When Co4Fe3Mn (Im-3m, No. 229) is calculated with r2SCAN, the surface energy of the most stable facet and termination is 2.53 J/m² and the work function Φ for the most stable facet and termination is 4.79 eV. We ran r2SCAN+rVV10 on Fe2Te2Y5 (Cmcm, No. 63) and found that its surface energy of the most stable facet and termination is 0.72 J/m² and its work function Φ for the most stable facet and termination is 3.78 eV. When Ba2CuPd (R3m, No. 160) is calculated with r2SCAN, the surface energy of the most stable facet and termination is 0.40 J/m² and the work function Φ for the most stable facet and termination is 2.21 eV. We ran r2SCAN on CdPt2U2 (P4/mbm, No. 127) and found that its surface energy of the most stable facet and termination is 0.97 J/m². When eta-AuSn4 (Ccce, No. 68) is calculated with r2SCAN, the surface energy of the most stable facet and termination is 0.39 J/m² and the work function Φ for the most stable facet and termination is 4.07 eV. We ran r2SCAN+rVV10 on La2O3Y (P-3m1, No. 164) and found that its surface energy of the most stable facet and termination is 1.10 J/m² and its work function Φ for the most stable facet and termination is 2.67 eV. When PTaZr (Pnma, No. 62) is calculated with r2SCAN, the surface energy of the most stable facet and termination is 1.87 J/m². When cubic zirconium(IV) carbide is calculated with r2SCAN, the surface energy of the most stable facet and termination is 1.71 J/m² and the work function Φ for the most stable facet and termination is 4.04 eV.